Calculated properties

| Compound | Symmetry | Case | Theory | IP [eV] |
|---|---|---|---|---|
| AlGa2Li3O6 (010) surface | Cm | 9.2 Å film | HSE12 | 7.37 |